Calculated properties

Fe₆PtNi [P4/mmm, no. 123], under biaxial strain of -1.5% in the (110) plane | DFT-LDA | magnetic moment: 2.10 μB/atom
ordered CdS₀.₆Se₀.₂Te₀.₂ [Imm2, no. 44], pressure: 6 GPa | GGA-PBE | unit cell dimension a: 4.214 Å | b: 4.214 Å | unit cell dimension c: 29.22 Å | crystal density: 5.535 g/cm3 | average nearest-neighbor distance ⟨dNN⟩: 2.536 Å | minimum distance from S to its nearest neighbors: 2.502 Å
CuScCl2Br2 [Cm] | PBE+D3(BJ) | average distance from the Sc site to its 6 nearest neighbors: 2.583 Å
PtNi₃GeSi₃ [Pm, no. 6] | PET-OMat-S (machine-learned potential) | atomic volume: 13.4 Å³/atom
ordered Sc₀.₂₅In₀.₇₅N [P3m1, no. 156] | GGA-PBEsol | crystal density: 6.104 g/cm3 | average nearest-neighbor distance ⟨dNN⟩: 2.131 Å | unit cell dimension a: 3.535 Å | unit cell dimension c: 11.20 Å | average distance from the In site to its 4 nearest neighbors: 2.158 Å
zinc germanium dinitride [R3m, no. 160], under biaxial strain of -0.8% in the (0001) plane | PBEsol0 | computed direct band gap: 1.244 eV; vs experimental value: unstrained ZnGeN2 (Pna21): band gap = 3.4 eV (direct)
IrCo₅ [Amm2, no. 38], pressure: 3 GPa | GGA-PBE | computed band-gap energy: 0.00 eV
VMoN₂ [R3̄m, no. 166], fixed ZrMoN₂ cell | GGA-PBEsol | average nearest-neighbor distance ⟨dNN⟩: 2.192 Å | average distance from the V site to its 6 nearest neighbors: 2.174 Å